{"compound": "single-layer SnS-type PbSnS2 with upper Sn/S and lower Pb/S atoms", "system": "second-lowest form kept from a search in a 2×2 cell, on the polar form's lattice, space group Cmm2", "method": "r²SCAN+rVV10", "remark": "not checked against measurements; only roughly relaxed, and may have returned to the polar or another known form", "energy measured from that of the polar phase [meV per 4-atom cell]": 8.00, "absolute potential difference between the vacua on its two sides [V]": 0.88, "vertical distance between the topmost and bottommost atoms [Å]": 2.89}
{"compound": "single-layer SnS-type SnSiTe2 with upper Si/Te and lower Sn/Te atoms", "system": "zigzag-polarized form, at the polar phase's lattice", "method": "r²SCAN+rVV10", "remark": "not checked against measurements", "energy measured from that of the polar phase [meV per 4-atom cell]": 183.92}
{"compound": "single-layer SnS-type SiGeS2 with upper Si/S and lower Ge/S atoms", "system": "zigzag-polarized form, at the polar phase's lattice", "method": "LDA", "remark": "not checked against measurements; the gap closes away from the polar form, so it's sensitive to the k-mesh", "energy measured from that of the polar phase [meV per 4-atom cell]": 506.17}